DFT results

LAK on r2SCAN geometries run on amorphous indium-gallium oxide (1:5 In:Ga), O atom (neighbours Ga at 1.85 Å (which has 3 O), Ga at 1.93 Å (4 O), Ga at 2.04 Å (5 O); 2.67 Å from the defect) at an O vacancy (charge +1; the missing O was bonded to 3 Ga; nearest metals Ga at 1.7 Å, Ga at 1.8 Å, Ga at 2.3 Å, Ga at 2.7 Å and Ga at 3.4 Å) (remark: a learned potential made the glass; the structure isn't a minimum in HSE06; this form is never the stable one in HSE06) finished: site-projected s spin magnetisation (PAW sphere) = 0.007 electrons, p spin population ρ_p inside the atom's PAW sphere = 0.085 electrons
HSE06 on r2SCAN geometries run on low-density amorphous InGaZnO4 (5.53 g/cm³), Ga atom (neighbours O at 1.84, 1.85 and 1.86 Å; nearest metal Zn at 3.15 Å; 1.89 Å from the defect) with the most spin in its sphere at an O vacancy (charge +1; the missing O was bonded to 2 In and 1 Ga; nearest metals Ga at 1.9 Å, In at 1.9 Å, In at 2.5 Å, Zn at 3.2 Å and In at 3.5 Å) (remark: a learned potential made the glass; this form is never the stable one in HSE06) finished: site-projected s spin magnetisation (PAW sphere) = 0.054 electrons, p spin population ρ_p inside the atom's PAW sphere = 0.071 electrons, atomic d spin population ρ_d within the PAW radius = 0.016 electrons
r2SCAN run on amorphous gallium-zinc oxide (5:1 Ga:Zn), Ga atom (neighbours O at 1.87, 1.88, 1.98, 1.99 and 2.01 Å; nearest metal Ga at 2.71 Å; 4.67 Å from the defect) at an O vacancy holding one H (charge 0; as H on metal; the missing O was bonded to 3 Ga and 1 Zn; nearest metals Ga at 1.6 Å, Ga at 1.9 Å, Ga at 2.3 Å, Zn at 2.7 Å and Ga at 3.4 Å) (remark: a learned potential made the glass; this form is never the stable one in HSE06) finished: site-projected s spin magnetisation (PAW sphere) = 0.001 electrons, p spin population ρ_p inside the atom's PAW sphere = 0.001 electrons, atomic d spin population ρ_d within the PAW radius = 0.000 electrons
r2SCAN run on non-crystalline In–Ga–Zn oxide with [In]:[Ga]:[Zn] = 1:3:6, H atom (neighbours Ga at 1.59 Å (which has 3 O), Zn at 1.72 Å (4 O); nearest O at 2.29 and 2.48 Å) at an O vacancy holding one H (charge 0; as H on metal; the missing O was bonded to 1 Ga and 3 Zn; nearest metals Zn at 1.6 Å, Zn at 1.7 Å, Zn at 1.8 Å, Zn at 3.5 Å and Zn at 3.5 Å) (remark: a learned potential made the glass; this form is never the stable one in HSE06) finished: site-projected s spin magnetisation (PAW sphere) = 0.004 electrons
LAK on r2SCAN geometries run on amorphous gallium-zinc oxide (1:5 Ga:Zn), Zn atom (neighbours O at 1.93, 1.96, 2.00 and 2.03 Å; nearest metal Zn at 2.91 Å; 5.93 Å from the defect) at an O vacancy holding one H (charge 0; as H on metal; the missing O was bonded to 1 Ga and 2 Zn; nearest metals Ga at 1.6 Å, Zn at 2.1 Å, Zn at 2.9 Å, Zn at 3.1 Å and Zn at 3.5 Å) (remark: a learned potential made the glass; this form is never the stable one in HSE06) finished: site-projected s spin magnetisation (PAW sphere) = 0.001 electrons, p spin population ρ_p inside the atom's PAW sphere = 0.001 electrons, atomic d spin population ρ_d within the PAW radius = 0.001 electrons
HSE06 on r2SCAN geometries run on amorphous In-Ga-Zn oxide (In:Ga:Zn = 3:2:1), O atom (neighbours Ga at 1.83 Å (which has 3 O), Zn at 1.98 Å (4 O), In at 2.17 Å (6 O); 3.24 Å from the defect) at an O vacancy (charge +1; the missing O was bonded to 2 In and 2 Ga; nearest metals Ga at 1.8 Å, Ga at 1.9 Å, In at 2.2 Å, In at 2.4 Å and Ga at 3.5 Å) (remark: a learned potential made the glass; this form is never the stable one in HSE06) finished: site-projected s spin magnetisation (PAW sphere) = 0.004 electrons, p spin population ρ_p inside the atom's PAW sphere = 0.061 electrons
HSE06 on r2SCAN geometries run on amorphous gallium-zinc oxide (1:1 Ga:Zn), Zn atom (neighbours O at 1.88, 1.94 and 2.04 Å; H at 1.68 Å; nearest metal Zn at 2.76 Å; 1.68 Å from the defect) at an O vacancy holding one H (charge 0; as H on metal; the missing O was bonded to 2 Ga and 1 Zn; nearest metals Ga at 1.6 Å, Ga at 2.0 Å, Zn at 2.2 Å, Ga at 3.3 Å and Ga at 3.5 Å) (remark: a learned potential made the glass; it may ionize in a larger cell; this form is never the stable one in HSE06) finished: site-projected s spin magnetisation (PAW sphere) = 0.014 electrons, p spin population ρ_p inside the atom's PAW sphere = 0.018 electrons, atomic d spin population ρ_d within the PAW radius = 0.005 electrons
LAK on r2SCAN geometries run on amorphous In-Ga-Zn oxide (In:Ga:Zn = 1:3:2), O atom (neighbours Zn at 1.99 Å (which has 4 O), Ga at 2.06 Å (5 O), In at 2.22 Å (5 O), In at 2.39 Å (4 O); 3.49 Å from the defect) at an O vacancy holding one H (charge 0; as H on metal; the missing O was bonded to 1 In, 1 Ga and 1 Zn; nearest metals Zn at 1.9 Å, In at 2.2 Å, Ga at 2.9 Å, Zn at 3.3 Å and Zn at 3.7 Å) (remark: a learned potential made the glass; this form is never the stable one in HSE06) finished: site-projected s spin magnetisation (PAW sphere) = 0.005 electrons, p spin population ρ_p inside the atom's PAW sphere = 0.055 electrons
HSE06 on r2SCAN geometries run on amorphous In-Ga oxide (In:Ga = 1:1), In atom (neighbours O at 2.14, 2.15, 2.16, 2.18, 2.18 and 2.24 Å; nearest metal Ga at 3.04 Å; 4.72 Å from the defect) at an O vacancy (charge +1; the missing O was bonded to 2 In and 1 Ga; nearest metals Ga at 1.7 Å, In at 1.9 Å, In at 2.7 Å, Ga at 3.1 Å and Ga at 3.2 Å) (remark: a learned potential made the glass; this form is never the stable one in HSE06) finished: site-projected s spin magnetisation (PAW sphere) = 0.002 electrons, p spin population ρ_p inside the atom's PAW sphere = 0.002 electrons, atomic d spin population ρ_d within the PAW radius = 0.001 electrons
HSE06 on r2SCAN geometries run on amorphous Ga2O3, O atom (neighbours Ga at 1.89 Å (which has 4 O), Ga at 1.93 Å (4 O), Ga at 2.00 Å (5 O); 2.53 Å from the defect) at an O vacancy (charge +1; the missing O was bonded to 3 Ga; nearest metals Ga at 1.8 Å, Ga at 1.8 Å, Ga at 2.8 Å, Ga at 3.1 Å and Ga at 3.6 Å) (remark: a learned potential made the glass; this form is never the stable one in HSE06) finished: site-projected s spin magnetisation (PAW sphere) = 0.012 electrons, p spin population ρ_p inside the atom's PAW sphere = 0.078 electrons
HSE06 on r2SCAN geometries run on non-crystalline In–Ga–Zn oxide with [In]:[Ga]:[Zn] = 1:1:2, O atom (neighbours Zn at 1.85 Å (which has 3 O), Ga at 1.88 Å (4 O), In at 2.27 Å (6 O); 3.18 Å from the defect) at an O vacancy (charge +1; the missing O was bonded to 1 In, 1 Ga and 2 Zn; nearest metals In at 1.6 Å, Zn at 2.3 Å, Zn at 2.5 Å, Ga at 2.7 Å and Zn at 3.5 Å) (remark: a learned potential made the glass; this form is never the stable one in HSE06) finished: site-projected s spin magnetisation (PAW sphere) = 0.002 electrons, p spin population ρ_p inside the atom's PAW sphere = 0.069 electrons
r2SCAN run on amorphous gallium-zinc oxide (2:1 Ga:Zn), O atom (neighbours Ga at 1.81 Å (which has 4 O), Zn at 1.89 Å (3 O), Zn at 1.96 Å (4 O); 3.1 Å from the defect) at an O vacancy (charge +1; the missing O was bonded to 2 Ga and 1 Zn; nearest metals Zn at 1.9 Å, Ga at 2.1 Å, Ga at 2.3 Å, Ga at 3.5 Å and Zn at 3.8 Å) (remark: a learned potential made the glass; this form is never the stable one in HSE06) finished: site-projected s spin magnetisation (PAW sphere) = 0.006 electrons, p spin population ρ_p inside the atom's PAW sphere = 0.052 electrons